| Formula | Space group | Case | Functional | Remark | Result |
|---|---|---|---|---|---|
| orthorhombic Ag<sub>4</sub>Al | Immm | - | WC | - | density of states within about 0.2 eV of the Fermi energy 0.242 states/eV per atom |
| La4RuIrAg2 | Pm | - | AM05 | - | density of states within about 0.4 eV of the Fermi energy 0.668 states/eV per atom |
| In2Al3Sb5 | I-4m2 | at 1 GPa | MACE-MPA-0+D3(BJ) (machine-learned potential) | - | lowest Γ-point phonon frequency excluding acoustic modes (imaginary reported as negative) 37.23 1/cm |
| monoclinic RuGe<sub>2</sub> | C2/m | - | hybrid DFT (HSE06) | doubtful | calculated band gap E<sub>g</sub> 0.3 eV |